Simulation summary

Within HSE, hydrogen interstitial defect in amorphous In-Al-Zn oxide of metal composition In:Al:Zn = 3:1:2 (remark: a learned potential made the glass; not checked against measurements; the RPA puts such levels lower in energy) is found to have a site-to-site spread (1σ) in the (+1/-1) defect level with only the hydride included in charge state -1 of 0.20 eV. Within r²SCAN, oxygen vacancy in amorphous In–W–O (In:W = 14:1) (remark: a learned potential made the glass; not checked against measurements; the RPA puts such levels lower in energy; single trapped electrons weren't searched, and may be lower in hybrids; some of its traps are shallow in r2SCAN, and may ionise in a larger cell; leaves out sites that trap nothing; at some sites another trap is over 1 eV lower) is found to have a σ of ε(+2/0) over sites of 0.59 eV, a site-to-site standard deviation of the +2/0 thermodynamic transition level, allowing any energy-lowering hop in each charge state of 0.51 eV and a σ of ε(+2/0) over sites, both charges on the same site of 0.30 eV. N_O in amorphous In-Ga oxide (In:Ga = 1:5) was studied in DD-PBE0 (remark: a learned potential made the glass; not checked against measurements, and a related check on crystals missed), where its σ of ε(+1/-1) over sites equals 0.34 eV and its site-to-site spread (1σ) in the (+1/-1) defect level position above E$_v$ equals 0.30 eV.